InCuSbO₄ (space group Imma, orthorhombic) | GGA-PBEsol | ΔE$_f$: -1.05 eV per atom
VPb (space group P213) | GGA-PBEsol (remark: doubtful: two programs disagree under PBEsol) | ΔE$_f$: 0.49 eV per atom
SrHg$_2$InBi (space group No. 12) | PBEsol+D3(BJ) (remark: doubtful: it includes the strain energy of another functional's geometry) | ΔE$_f$: -0.37 eV per atom
NbTi$_2$Si$_2$C$_5$ (space group No. 156) | WC | ΔE$_f$: -0.05 eV per atom
YRh$_2$GaSi (space group No. 129) | GGA-PBEsol | ΔE$_f$: -1.01 eV per atom
IrAgZnGa (space group F-43m) | RPA@r²SCAN (remark: doubtful: it includes the strain energy of another functional's geometry) | ΔE$_f$: -0.15 eV per atom
Zn$_2$SnTe$_4$ (space group No. 121) | PET-OMAD-S (machine-learned potential) | ΔE$_f$: -0.26 eV per atom
Au4CuSn4 (space group I-42m) | HSE | ΔE$_f$: -0.03 eV per atom
NbWCr$_2$ (space group No. 225) | mBEEF | ΔE$_f$: 0.12 eV per atom
Cs$_2$BaCd$_2$Te$_4$ (space group No. 12) | r²SCAN | ΔE$_f$: -1.22 eV per atom
La$_2$NiCuSi$_4$ (space group No. 38) | HSE (remark: doubtful: it includes the strain energy of another functional's geometry) | ΔE$_f$: -0.77 eV per atom
YVS4 (space group I41/a) | HSE | ΔE$_f$: -1.23 eV per atom
Ag$_2$CuAsO$_4$ (space group No. 1) | MACE-MPA-0 (machine-learned potential) | ΔE$_f$: -0.78 eV per atom
In$_2$SnSTe$_2$ (space group No. 156) | GGA-PBEsol | ΔE$_f$: -0.31 eV per atom
WRu$_3$CoSi$_5$ (space group No. 99) | OFR2 (remark: doubtful: it includes the strain energy of another functional's geometry) | ΔE$_f$: -0.37 eV per atom
Mo$_8$Co (space group No. 139) | GGA-PBEsol | ΔE$_f$: 0.10 eV per atom
VMo$_2$Mn$_6$Si$_3$ (space group No. 12) | rMS-RPBEl (remark: doubtful: it includes the strain energy of another functional's geometry) | ΔE$_f$: -0.28 eV per atom
Au$_5$Mn$_2$Sb (space group No. 139) | r²SCAN | ΔE$_f$: -0.13 eV per atom
Pt$_2$FeNi (space group No. 44) | SevenNet-0 (machine-learned potential) | ΔE$_f$: -0.12 eV per atom
RbAuF$_6$ (space group No. 166) | PET-MAD-S 1.6 (machine-learned potential) | ΔE$_f$: -1.70 eV per atom
Pb$_2$ZrTaO$_6$ (space group No. 225) | GGA-PBEsol | ΔE$_f$: -2.30 eV per atom
GdBiSO2 (space group Cm) | SevenNet-l3i5 (machine-learned potential) | ΔE$_f$: -1.82 eV per atom
stannite Cu2CdSiTe4 (space group I-42m) | PET-MAD-S 1.6 (machine-learned potential) | ΔE$_f$: -0.24 eV per atom
Sr$_6$SnO$_8$ (space group No. 225) | GGA-PBEsol | ΔE$_f$: -2.66 eV per atom